According to rev-vdW-DF2, the reaction HCOOH* → HCO* + OH* on Ru(0001) precovered with 1.9 (MeCp) per nm² (simulation cell of 1.59 nm² in the surface plane) (remark: this method missed its lab check on clean surfaces' barriers; the clean surface's cell may differ in width) has a transition-state destabilization relative to the clean surface, both energies referenced to the gas (positive = less stable) of 0.07 eV.